Calculations on amorphous Hf₀.₆₅Sc₀.₃₅O₁.₈₂ with r2SCAN+rVV10 (remark: a learned potential made the glass; this method failed its lab check; its conductivities tend to be low) yield a Allen-Feldman thermal conductivity (100 K) of 0.405 W/(m K), a Allen-Feldman thermal conductivity (150 K) of 0.576 W/(m K), a Allen-Feldman thermal conductivity (200 K) of 0.705 W/(m K), a Allen-Feldman thermal conductivity (250 K) of 0.798 W/(m K), a Allen-Feldman thermal conductivity (400 K) of 0.944 W/(m K) and a Allen-Feldman thermal conductivity (500 K) of 0.988 W/(m K).